DFT results

At the RPBE-D3//r2SCAN+rVV10 level, Mn₂(CO)₁₀ on the hydroxylated (0001) face of alpha-phase Al₂O₃ bearing 15.3 bridging OH nm⁻² (coverage 0.73 × 10¹⁴ cm⁻², molecular state) (remark: not checked against measurements) shows an adsorption energy (negative if bound) of -0.65 eV.

According to transition-state theory on optB88-vdW//r2SCAN+rVV10, the reaction Ru(tmm)(CO)3 → C7H5O3Ru* + H* (by C-H scission; Ru(tmm)(CO)3 = tricarbonyl(trimethylenemethane)ruthenium) at a full inhibitor layer of acetic acid (bound by AcOH + OH* → C2H3O2* + H2O; 5.7 per nm²) on wurtzite-type CoO(0001) surface with a bridging OH coverage of 5.7 nm⁻² (model of the native oxide of Co) (10 Pa gas pressure, 1.40 nm² cell) (remark: not checked against measurements; from a constrained structure, not a true saddle; the final products' energy is unknown; this method nearly closes the oxide's gap; with estimated vibrations) has a log10 of the net rate per site in s⁻¹, ignoring competing reactions (150 °C) of -33.6, a log10 of the net rate per site in s⁻¹, ignoring competing reactions (250 °C) of -27.3 and a log10 of the net rate per site in s⁻¹, ignoring competing reactions (350 °C) of -23.0.